According to r2SCAN, the (10-10) surface of KScSe2 (P-3m1) (13.6 Å film) has a surface energy of 0.45 J/m2.
According to WC, Pt substituting for V in alpha-Sr2VO4 (I4/mmm) (1 in 5) (remark: doubtful: it includes the strain energy of another functional's geometry) has a ΔE_sub of 6.55 eV.
According to PBEsol, orthorhombic Ta2NbW9 (#71) has a S-wave velocity of the polycrystalline material of 2.680 km s⁻¹ and a Debye characteristic temperature from elastic data of 353.5 K.
According to MACE-MPA-0 (machine-learned potential), the (0 0 1) face of monoclinic NiCr2S4 (#12) (thickness t = 5.1 Å) has a surface energy of 0.87 J/m2.
At the HSE06+D3(BJ) level, a 2D sheet of monoclinic SnGeBi4Se8 (#8) (number of layers: 1) shows a computed direct band gap of 0.521 eV.
According to N12, a neutral C interstitial in HfFe5 (F-43m) (24-atom cell, Fe-rich) (remark: doubtful: it includes the strain energy of another functional's geometry) has a defect formation energy of 0.54 eV.
According to r2SCAN+D3(BJ), monoclinic NbMoSe2Te2 (#8) has an E_form of -0.62 eV/atom.
According to MACE-MPA-0 (machine-learned potential), Sr3MgIn2 (P2/m) has a K0 of 25 GPa.